First-principles data

[PBEsol] β-Si3N4(0001) with 6.0 NH2 and 6.0 NH per nm², band of the Si-N stretch of NH bonded to Hf and Si (2 modes per cell) at the reacting site after the step N-H* + Hf(NEtMe)4 → N-Hf(NEtMe)3* + HNEtMe, 1.5 nm² cell (remark: not checked against measurements; the product may have lower forms; rough, from few k-points): infrared intensity (per cell, summed over both in-plane directions) = 120 km/mol
[PBEsol] clean Si(111)-2×2 with adatoms, band of the twist of SiH2 bonded to Cl and Si (one mode per cell) at the reacting site after the step SiH2Cl2(g) → SiH2Cl* + Cl* (at an adatom and the nearest rest atom (bare Si and bare Si)), A_cell = 1.5 nm² (remark: not checked against measurements; the product may have lower forms): infrared intensity (per cell, field normal to the surface) = 0.0 km/mol
[rev-vdW-DF2] clean Ru(0001) surface, band of the skeletal bend at C bonded to two C and N (mixed with the skeletal bend at CH bonded to two C and Ru; the 2nd highest in wavenumber of 3 such; one mode per cell) at the reacting site after the step aniline → NHPh* + H* (aniline dissociates at a bond to H), A_cell = 1.0 nm² (remark: not checked against measurements; the product may have lower forms): infrared intensity (per cell, field normal to the surface) = 0.0 km/mol
[rev-vdW-DF2] a-SiO2 (4.1 OH/nm²), band of the bend of OH bonded to Si (mixed with the Si-O stretch of OH bonded to Si; motion of the slab's own bonds; the higher in wavenumber of 2 such; one mode per cell) at the reacting site before the step O-H* + Si2Cl6 → O-Si(SiCl3)Cl2* + HCl (SiCl3 = trichlorosilyl), A_cell = 1.5 nm² (remark: not checked against measurements; one small patch, and a learned potential made the glass; less sure, as it couples to atoms that were held): infrared intensity (per cell, field normal to the surface) = 87 km/mol
[PBEsol] hydroxylated α-Al2O3(0001) with a bridging OH density of 15.3 nm⁻², band of the bend of OH bonded to two Al (one mode per cell) at the reacting site before the step O-MoF5* + H2O → O-MoF4(OH)* + HF (earlier: MoF6 binds at O-H and loses F as HF), A_cell = 1.4 nm² (remark: not checked against measurements; less sure, as it couples to atoms that were held; rough, from few k-points): infrared intensity (per cell, summed over both in-plane directions) = 290 km/mol
[r²SCAN+rVV10] Ge(110) covered with hydrogen except at the reacting site, band of the S-H stretch of SH bonded to Ge (one mode per cell) at the reacting site after the step H2S(g) → SH* + H* (at two bonded surface atoms (bare Ge and bare Ge)), A_cell = 1.4 nm² (remark: not checked against measurements; this method's intensities are noisy on Si and Ge, and weak ones by twofold or more; the product may have lower forms): infrared intensity (per cell, field normal to the surface) = 0.2 km/mol
[r²SCAN+rVV10] (10-10) surface of AlN with one NH2 group bonded to each outermost aluminum and one hydrogen atom to each outermost nitrogen, band of the bend of NH bonded to Al and Hf (the higher in wavenumber of 2 such; one mode per cell) at the reacting site after the step N-H* + Hf(NEtMe)4 → N-Hf(NEtMe)3* + HNEtMe, A_cell = 0.9 nm² (remark: not checked against measurements; noisy force constants; the product may have lower forms): infrared intensity (per cell, field normal to the surface) = 76 km/mol
[PBEsol] hydroxylated monoclinic ZrO2(-111), with 4.5 bridging OH per nm², band of the bend of OH bonded to two Zr (the lower in wavenumber of 2 such; one mode per cell) at the reacting site before the step O-H* + MoO2Cl2 → O-MoO2Cl* + HCl, 1.3 nm² cell (remark: not checked against measurements; rough, from few k-points): infrared intensity (per cell, summed over both in-plane directions) = 27 km/mol
[PBEsol] hydroxylated monoclinic HfO2(-111), with 2.3 terminal OH and 2.3 bridging OH per nm², band of the scissor of CH2 bonded to C and Zn (one mode per cell) at the reacting site after the step O-H* + ZnEt2 → O-ZnEt* + C2H6, 1.3 nm² cell (remark: not checked against measurements; the product may have lower forms): infrared intensity (per cell, field normal to the surface) = 2.1 km/mol
[PBEsol] GaN(0001), with NH2 on three in four of the top Ga atoms and NH3 on the rest, band of the rock of NH2 bonded to Ga (mixed with the wag of NH2 bonded to Ga; the 3rd highest in wavenumber of 3 such; 2 modes per cell), 1.0 nm² cell (remark: not checked against measurements; the slab has an unscreened polarization field; rough, from few k-points): infrared intensity (per cell, summed over both in-plane directions) = 320 km/mol
[PBEsol] clean Si0.75Ge0.25(001)-2×1, band of the symmetric Si-Cl stretch of Cl bonded to Si (mixed with the Si-Si stretch of SiH bonded to two Cl and Si; one mode per cell) at the reacting site after the step SiH2Cl2(g) → SiHCl2* + H* (at the two atoms of one dimer (bare Si and bare Si)), 2.4 nm² cell (remark: not checked against measurements; the product may have lower forms; rough, from few k-points): infrared intensity (per cell, summed over both in-plane directions) = 2.6 km/mol